formula & symmetry & system & method & result \\
\hline
ordered Zr$_{0.5}$Ti$_{0.5}$O$_2$ & Pnc2 & - & rigid-ion Morse (force field) & mean atomic volume 11.6 Å^3/atom \\
InTe (indium monotelluride) & - & 2D sheet & GGA-PBEsol & hole effective mass (harmonic mean over directions) 3.665 m₀ \\
HfSi$_6$C$_7$ & R3m & - & GGA-PBE & hole effective mass (harmonic mean over directions) 0.956 m₀ \\
AlNbAs$_2$Br$_2$ & - & 2D sheet, biaxial in-plane strain ε = +0.8% & GGA-PBE & theoretical lowest direct band-gap energy E$_{dir}$ 0.787 eV \\